r2SCAN+rVV10 with HSE06 band edges gives a GaSe/HfS3 van der Waals heterostructure a conduction band offset of GaSe with respect to HfS3 of 1.26 eV.

r2SCAN+rVV10 with HSE06 band edges gives a SnSb2Te4/WS2 van der Waals heterostructure a conduction band offset of SnSb2Te4 with respect to WS2 of -0.650 eV.

r2SCAN+rVV10 with HSE06 band edges gives In2Se3-tet on PtTeSe a conduction band offset of In2Se3-tet with respect to PtTeSe of 0.451 eV.

r2SCAN+rVV10 with HSE06 band edges gives MgCl2 on GaTe a conduction band offset of MgCl2 with respect to GaTe of 1.70 eV.